Simulation summary

ZnxCd1−xSe (x = 0.375)/Zn0.4375Cd0.125Mg0.4375Se heterojunction, coherently strained to (001)-oriented Zn0.625Cd0.375Se / HSE06+SOC / electron barrier from the first layer into the second: 0.618 eV / hole barrier from the first layer into the second: 0.394 eV / computed first layer's gap: 1.60 eV / computed second layer's gap: 2.61 eV